harmonic transition-state theory on optB88-vdW//rev-vdW-DF2 gives Pt(CH$_{3}$C(O)CHC(CH$_{2}$)O)(acac)(ads) → Pt(acac)(ads) + CH$_{3}$C(O)CHC(CH$_{2}$)O(ads) on Pt(111) (acac: acetylacetonate) (remark: the same calculation in rev-vdW-DF2 missed its lab check on barriers; DFT didn't follow the whole path; the saddle is mainly another motion than the bond's breaking) a log10 of the forward rate constant in s⁻¹ (200 °C) of 4.1, a log10 of the forward rate constant in s⁻¹ (300 °C) of 6.1, a log10 of the forward rate constant in s⁻¹ (400 °C) of 7.5 and a log10 of the backward rate constant in s⁻¹ (300 °C, per site at unit coverages) of 7.9.